- SrCaF4 [P4/mmm]: PBEsol's harmonic phonons, and in part a learned potential's expansion of a structure that it relaxed and DFT didn't zero-point shift of the gap -743 meV, shift of the gap at 300 K from the static crystal's -1047 meV, change of the gap with temperature near 300 K -1.850 meV/K